{"formula": "H12Si108 model of a-Si:H with 10% H", "case": "reaction Si-Si + HBr → Si-Br + H-Si of one molecule with one Si-Si bond, single site chosen for low TS energy: bond length 2.33 Å, attacked Si bound to 4 Si, leaving Si bound to 4 Si at 89°, 111° and 134° to the reacting bond", "xc": "r²SCAN+rVV10", "remark": "barely checked against measurements; a learned potential made the glass; other bonds change too; some cells of the glass have a lower form; probably about 0.2 eV too low, to judge by coupled cluster on molecules; the attacked bond doesn't fully break", "transition-state energy (relative to the free gas and the empty glass) [eV]": -0.13}
{"formula": "amorphous Ta3N5", "case": "reaction Ta-N + H2 → Ta-H + H-N of one molecule with one Ta-N bond, at one 2.2 Å bond picked for a low transition state, with the attacked Ta bonded to 6 N, and the leaving N to 4 Ta at angles of 96°, 98° and 160° to the bond", "xc": "r²SCAN on r²SCAN+rVV10 geometries", "remark": "barely checked against measurements; a learned potential made the glass; probably about 0.2 eV too low, to judge by coupled cluster on molecules; the search is unsure in glasses with a metal; the attacked bond doesn't fully break", "transition-state energy (relative to the free gas and the empty glass) [eV]": 0.96, "activation barrier (from the molecule's lowest state beside the bond) [eV]": 0.37}
{"formula": "pristine Mo(110) surface", "case": "reaction RuCp2 → Ru(C5H5)* + C5H5* (dissociative adsorption), A = 1.12 nm² per surface cell", "xc": "rev-vdW-DF2//r²SCAN+rVV10", "remark": "r2SCAN+rVV10 missed its lab check on barriers; a higher saddle may lie on the way; a lower path may exist; the saddle covers only a later part of the step", "transition-state energy (relative to the separated reactants) [eV]": -2.12}
{"formula": "ZnSnO3 in the amorphous state", "case": "reaction Sn-O + NH3 → Sn-NH2 + H-O of one molecule with one Sn-O bond, for cleavage of one typical Sn–O bond of length 2.04 Å, Sn center bound to 6 O, departing O bound to 2 Sn and 1 Zn, angles at O of 127° and 128° to the bond", "xc": "PBE0-D3(BJ) on r²SCAN+rVV10 geometries", "remark": "barely checked against measurements; a learned potential made the glass; other bonds change too; probably about 0.2 eV too low, to judge by coupled cluster on molecules; the search is unsure in glasses with a metal; includes a lasting rearrangement of the glass; a higher saddle may lie on the way", "transition-state energy (relative to the free gas and the empty glass) [eV]": 2.36}